DFT results

| crystal | space group | method | result |
|---|---|---|---|
| Fr₂RbScF₆ | Fm-3m, cubic | r2SCAN | lattice constant a 9.443 Å |
| Ta₃WIr₄ | Pmmm, orthorhombic | r2SCAN | lattice constant a 3.879 Å; lattice parameter b 3.999 Å; lattice parameter c 8.046 Å |